LC-ωPBE gives Cu2MnSiSe4 (I-42m) (constrained to the Cu2CdSiSe4 lattice) a calculated bandgap of 6.60 eV. HSE03 gives Al5N2P2As (R3m) a calculated bandgap of 0.00 eV.